First-principles data

The (11-20) surface of Mo2AlC (R3m) (7.5 Å film) was studied in MACE-MPA-0 (machine-learned potential), where its specific surface energy equals 2.5 J/m2.

A neutral Si-on-Ge antisite (6-fold site) in HfGe3Si2N8 (C2/m) (28-atom cell, from the pure elements) was studied in HSE06 hybrid DFT (remark: doubtful: it includes the strain energy of another functional's geometry), where its formation energy E_f equals -2.4 eV.

A (001)-oriented surface of Tl₂RuCl₂Br₄ (C2/m, No. 12) (11.7 Å slab) was studied in r2SCAN meta-GGA, where its valence band maximum below the vacuum level equals 5.9 eV.

SiGe₂N₄ (P2₁/m, No. 11) was studied in r2SCAN meta-GGA, where its V/N equals 12 A^3/atom.

Within HSE06 hybrid DFT, Ca9Mg9Pd16Au2Si18 (C2/m) (far pair) is found to have a D(E) averaged from about 0.4 eV below to about 0.4 eV above E_F of 0.342 states/eV per atom.

A (010)-oriented surface of Ba₅Ca (Amm2, No. 38) (6.4 Å slab) was studied in HSE06 hybrid DFT, where its work function φ equals 2.4 eV.

Within r2SCAN meta-GGA, Ta₄Se₅S₃ (Cm, No. 8) (remark: doubtful: it includes the strain energy of another functional's geometry) is found to have a ΔE_mix vs. R3̄m TaSe₂ and R3̄m TaS₂ of 0.019 meV atom⁻¹.

Within HSE06 hybrid DFT, a film with its surfaces parallel to the (110) planes of TiVO₄ (~14 Å thick ({112} of the parent tetragonal lattice)) is found to have a valence band maximum below the vacuum level of 5.7 eV.

A neutral vacant vanadium site (site 2 of 3) in V₃Cr₃Mn₂ (Pmmm, No. 47) (32-atom host supercell, chemical potentials taken from the elemental phases) was studied in r2SCAN+rVV10, where its formation energy E_f equals 4.5 eV.

A film with its surfaces parallel to the (111) planes of Fr₂WBr₆ (thickness: approx. 12 Å, indexing: ordered cell, substitution: I for outermost Br) was studied in GGA-PBEsol, where its avg. NN distance r_NN equals 2.855 angstrom, its separation of the outermost nuclei along the surface normal equals 9.540 angstrom and its nearest-neighbour distance from a substitution site to the rest of the slab equals 2.698 angstrom.

Within HSE06+D3(BJ), a free-standing 2D crystal of Mg₂VI₆ (C2/m, No. 12) (1-layer) is found to have a hole effective mass m_h* harmonically averaged over directions of 1.475 m_e and a largest local magnetic moment (spin contribution) of 2.818 Bohr magnetons.

Zr substituting for Ti in BeTi (Pm-3m) (1 in 32) was studied in r2SCAN meta-GGA, where its substitution energy E_sub equals 0.4 eV.

Co₂Ni₂Ru₃ (Cm, No. 8) was studied in GGA-PBEsol, where its unit cell dimension a equals 4.478 angstrom, its lattice parameter b equals 2.586 angstrom, its c-axis lattice parameter equals 14.43 angstrom, its density equals 10.76 g/cm³, its avg. NN distance r_NN equals 2.499 angstrom and its mean Ru–neighbor distance (12 nearest neighbors) equals 2.582 angstrom.

Pb substituting for Sn (site 3 of 4) in Sn4Ge11Si (P3m1) (1 in 12) was studied in r2SCAN meta-GGA, where its unit cell dimension a equals 4.157 angstrom, its c-axis lattice parameter equals 27.50 angstrom, its mean dopant-site bond length (CN = 4) equals 2.669 angstrom and its ΔV/V (per-atom volumes) equals 0.453 %.

Within GGA-PBEsol, Au3Cu2 (C2/m) is found to have a K_0 of 171 GPa.

A neutral vacant copper site in ScHf₂NiCu₂Al₃ (Amm2, No. 38) (36-atom host supercell, chemical potentials taken from the elemental phases) was studied in HSE06 hybrid DFT (remark: doubtful: it includes the strain energy of another functional's geometry), where its formation energy E_f equals 1.6 eV.